First-principles data

Compound, Symmetry, Theory, Volume [A^3/atom]
calcium pyrovanadate (Ca2V2O7), "P-1, #2", DFT (r2SCAN), 13.1